With LAK on r2SCAN geometries, we obtain for an In atom (neighbours O at 2.06, 2.06 and 2.11 Å; H at 2.32 Å; nearest metal Ga at 2.72 Å; 2.11 Å from the defect) with the most spin in its sphere at an O vacancy holding one H (charge 0; as H on metal; the missing O was bonded to 2 In and 1 Ga; nearest metals In at 2.0 Å, In at 2.1 Å, Ga at 2.2 Å, Ga at 3.4 Å and In at 3.5 Å) in amorphous InGaZnO4 (cooled at 270 K/ps) (remark: a learned potential made the glass; the structure isn't a minimum in HSE06; this form is never the stable one in HSE06) a spin-up minus spin-down s-electron count in the atomic PAW sphere of 0.102 electrons, an atomic p spin population (PAW sphere) of 0.092 electrons and a d-projected spin population within the atomic PAW sphere of 0.003 electrons.
With HSE06 on r2SCAN geometries, we obtain for an In atom (bonded to 5 O at 2.06 to 2.19 Å) in amorphous In-Ga mixed oxide with a molar In-to-Ga ratio of 1:1 (quenched structure 5, no defects) (remark: such values missed their lab check, which had only other elements; a learned potential made the glass; the sign means little, as η is near 1) an indium-115 quadrupolar coupling C_Q of -96 MHz.
Calculations on an In atom (neighbours O at 1.99, 2.03, 2.07 and 2.22 Å; nearest metal Ga at 3.00 Å; 2.51 Å from the defect) at an O vacancy (charge +2; the missing O was bonded to 3 In; nearest metals In at 2.2 Å, In at 2.3 Å, In at 2.5 Å, In at 3.4 Å and In at 3.4 Å) in amorphous In-Ga mixed oxide with a molar In-to-Ga ratio of 2:1 with r2SCAN ΔSCF (remark: not checked against measurements; a learned potential made the glass; without the cell's charged background, about 0.2 eV higher per unit of positive charge) yield an In 3d XPS binding energy shift vs. the mean over In atoms in the defect-free film of 0.72 eV.
Calculations on the gas-phase reaction Hf(NH2)I3 + NH3 → Hf(NH2)2I2 + HI with transition-state theory with Eckart tunneling on PW6B95-D3(BJ)//ωB97X-D3(BJ) (remark: the same calculation in ωB97M-V missed its lab check on rates) yield a log10(k∞/cm³ molecule⁻¹ s⁻¹) at 100 °C of -23.9, a log10(k∞/cm³ molecule⁻¹ s⁻¹) at 200 °C of -21.8, a log10(k∞/cm³ molecule⁻¹ s⁻¹) at 300 °C of -20.5 and a log10(k∞/cm³ molecule⁻¹ s⁻¹) at 400 °C of -19.4.
With HISS, we obtain for a silicon vacancy (V_Si) in the vicinity of the Si(001)-Si3N4 interface (Si side of interface 1, 9.3 Å in, site bound to 4 Si) (remark: one site in one model; a nearby site is lower; a lower state of another sort isn't counted; the defect moves or rebonds away from this site; the same calculation in HSE06 missed its lab check) a U_eff (q = 0) of 0.14 eV.
With PBEsol, we obtain for polar orthorhombic (Pca21) Hf0.5Zr0.5O2 with Er on 6.25% of the cation sites and compensating vacancies on 1.56% of the O sites ((001) film at -2% biaxial strain, one quasi-random Hf15Zr15Er2O63 cell, uniform polarization reversal with the polar and spacer layers swapping roles) (remark: the same calculation in r2SCAN+rVV10 missed its lab check; real films switch at far lower fields) an Ec,int from the path's maximum slope, forward direction of 10.1 MV/cm and an Ec,int from the path's maximum slope, backward direction of 7.9 MV/cm.
With HSE06, we obtain for a Ti–H defect pair (Ti_{Ga}–H_{i}) in monoclinic Ga2O3 (charge +1, spin 1/2, on the Ga site with 6 O at a mean 2.00 Å, about C1 symmetry, nucleus: Ga with 4 O at 1.83 to 1.86 Å, 3.33 Å from the atom with the most spin) a Voronoi spin population of the atom of 0.003 electrons, a site-projected net spin of s character (PAW sphere) of 0.002 electrons and a PAW-sphere p spin population of the atom of 0.002 electrons.
With HSE06-D3//r2SCAN+rVV10, we obtain for SiH3(NMe2) adsorbed on Ge(111), with one H on each top Ge atom (molecular adsorption, coverage 0.80 nm⁻²) (remark: not checked against measurements) an adsorption energy E_ads (negative = exothermic) of -0.42 eV.
Calculations on RhH(CO)4 adsorbed on Rh(111) precovered with 6.0 CO per nm² (1.01 nm² cell) with optB88-vdW//rev-vdW-DF2 (remark: the same calculation in rev-vdW-DF2 missed its lab check on clean surfaces; a ligand is bound by another atom than usual; an adsorbed state may be short-lived; it may split as it lands; a bond is so stretched that an adsorbate may be little more than its pieces; it binds differently on the clean surface) yield a ΔΔE_ads vs. clean surface (positive = weaker binding) of 0.38 eV.
With HSE06 on r2SCAN geometries, we obtain for an In atom (bonded to 6 O; 2.80 Å from the defect) at an O vacancy with one H 2.8 Å away (charge -1; as H on metal; the missing O was bonded to 3 In and 1 Ga; the metals nearest to the vacant site are Ga at 1.4 Å, In at 2.0 Å, In at 2.5 Å, In at 3.6 Å and Ga at 3.9 Å) in amorphous In-Ga-Zn-O (In:Ga:Zn = 3:1:1) (remark: such values missed their lab check, which had only other elements; a learned potential made the glass; metals trap two of the electrons, and in HSE06 such forms are almost never as stable as charge +1) an indium-115 quadrupolar coupling C_Q of 164 MHz.
Calculations on Cu on Ti's site in rutile TiO2 [P42/mnm] (net spin 3 μB at charge 0 and 2 μB at charge -1) with HSE06 (remark: the same atoms are lower as another defect; depends on the cell's size; the host also self-traps holes; such energies were too low in their lab check) yield a vertical optical transition energy for hole ionization at q = 0 of 1.56 eV.
With HSE06 ΔSCF, we obtain for a Ga atom (bonded to 1 O at 1.93 Å and 3 N at 1.94 to 1.95 Å; bonded to the added O; 1.6 Å into the Al0.25Ga0.75N from the interface at the N face (000-1) of Al0.25Ga0.75N) at an N dangling bond (backed by three Ga) with O in place of the N (charge 0; 1.2 Å into the Al0.25Ga0.75N from the interface at the N face (000-1) of Al0.25Ga0.75N) in a stack of Al2O3 on (0001)-oriented Al0.25Ga0.75N (remark: atoms' shifts narrowly missed their lab check; one small model of the interface; the glass has partly ordered) a Ga 2p binding energy shift with respect to the same atom without the defect of 0.19 eV.